Computed values

According to r²SCAN+rVV10, TiPt3Te8 in P-3m1 has a near-Fermi-level density of states (DOS, window half-width ≈ 0.4 eV) of 0.474 states/eV per atom.